Simulation summary

According to r2SCAN+rVV10, cubic MnN in #216 (remark: the crystal is unstable) has an energy released on reaction with solid magnesium of 2.98 eV per Mg atom.
According to DFT (r2SCAN), tetragonal W2CuAl5 in #123 (remark: the crystal is unstable) has an energy released on reaction with solid magnesium of 0.92 eV per Mg atom.
At the DFT (r2SCAN) level, tetragonal La8Ge5I in #82 (remark: the crystal is unstable) shows an energy released on reaction with solid magnesium of 1.08 eV per Mg atom.
According to DFT (r2SCAN), orthorhombic V4C3 in #65 (remark: the crystal is unstable) has an energy released on reaction with solid magnesium of 0.01 eV per Mg atom.
According to DFT (r2SCAN), L12 YAl3 has an energy released on reaction with solid magnesium of 0.00 eV per Mg atom and a mass of Mg taken up in step 1 relative to initial sample mass of 0.0 %.
At the DFT (r2SCAN) level, orthorhombic Y2Ge in #63 (remark: the crystal is unstable) shows an energy released on reaction with solid magnesium of 0.92 eV per Mg atom.
According to DFT (r2SCAN), orthorhombic URhSi2 in #62 has an energy released on reaction with solid magnesium of 0.02 eV per Mg atom and a mass of Mg taken up in step 1 relative to initial sample mass of 6.1 %.
According to r2SCAN+rVV10, tetragonal ordered Ga0.75Al0.25P in #121 has an energy released on reaction with solid magnesium of 0.67 eV per Mg atom and a mass of Mg taken up in step 1 relative to initial sample mass of 30.4 %.
According to DFT (r2SCAN), La8Ge5S in I-4 (remark: the crystal is unstable) has an energy released on reaction with solid magnesium of 1.01 eV per Mg atom.
At the r2SCAN+rVV10 level, ZnTe in F-43m shows an energy released on reaction with solid magnesium of 0.99 eV per Mg atom and a mass of Mg taken up in step 1 relative to initial sample mass of 12.6 %.
At the DFT (r2SCAN) level, tetragonal UFeAs2 in #129 shows an energy released on reaction with solid magnesium of 1.08 eV per Mg atom and a mass of Mg taken up in step 1 relative to initial sample mass of 7.6 %.
According to DFT (r2SCAN), hexagonal Hf2Te in #194 (remark: the crystal is unstable) has an energy released on reaction with solid magnesium of 0.63 eV per Mg atom.
According to DFT (r2SCAN), tetragonal Pr2InH2 in #139 has an energy released on reaction with solid magnesium of 0.22 eV per Mg atom and a mass of Mg taken up in step 1 relative to initial sample mass of 6.1 %.
At the DFT (r2SCAN) level, cubic Hf2TcIn in #225 (remark: the crystal is unstable) shows an energy released on reaction with solid magnesium of 0.14 eV per Mg atom.
At the DFT (r2SCAN) level, V4C in I41/amd shows an energy released on reaction with solid magnesium of 0.00 eV per Mg atom and a mass of Mg taken up in step 1 relative to initial sample mass of 0.0 %.
According to DFT (r2SCAN), Sc6Co2Si in Immm (remark: the crystal is unstable) has an energy released on reaction with solid magnesium of 0.71 eV per Mg atom.